crystal	symmetry	system	theory	remark	result
BaCuBiAs (barium copper bismuth arsenide)	P4/nmm	-	r2SCAN+D4	-	density of states within about 0.4 eV of the Fermi level 0.514 states/eV per atom
Sc5InGaN7 (scandium indium gallium nitride)	R3m	titanium dopant on a scandium site (site 3 of 5), dopant: Ti, 6.67%	mBEEF	-	calculated widest gap near the Fermi level 0.711 eV; calculated gap between filled and empty levels 0.000 eV
1T-SiTe2	-	selenium dopant on a silicon site, dopant: Se, 5.56%	DFT (r2SCAN)	doubtful: the k-mesh, or the interpolation on it, may be too coarse	density of states within about 0.4 eV of the Fermi level 0.352 states/eV per atom
YAu intermetallic	Cmcm	(100) surface, slab thickness = 7.4 Å	DFT (PBEsol)	-	surface energy 1.28 J/m²
La6Sc3Pd2Ir10Sb9	P2	far pair	PET-OMat-S (machine-learned potential)	-	interaction energy of the pair (negative for attraction) 0.093 eV
HfTi4C5	C2/m	(110) surface, 8.8 Å film	rev-vdW-DF2	-	density of states within about 0.2 eV of the Fermi level 0.228 states/eV per atom
Pt5Ni4 intermetallic	-	slab cut parallel to the (001) plane, film thickness ~8 Å, {210}-oriented with respect to the parent cubic axes, Au in place of the outermost Ni	hybrid DFT (HSE06)	-	calculated band gap 0.00 eV
HgAg2GeSe4	I-42m	(100) surface, slab thickness = 11.8 Å	hybrid DFT (HSE06)	doubtful: it includes the strain energy of another functional's geometry	surface energy 0.35 J/m²
CdGeBr4	C2/m	-	HSE12s	-	calculated smallest direct gap 3.570 eV
HfZrSnS6 (hafnium zirconium tin sulfide)	R3	two-dimensional crystal, 1L	r2SCAN+D3(BJ)	-	electron affinity 5.85 eV
In2CuAsTe2	I-4m2	-	hybrid DFT (HSE06)	doubtful: it includes the strain energy of another functional's geometry	formation energy -0.41 eV per atom
Th2N2Se	P-3m1	(11-20) surface, slab thickness = 8.0 Å	mBEEF	doubtful: it includes the strain energy of another functional's geometry	surface energy 1.02 J/m²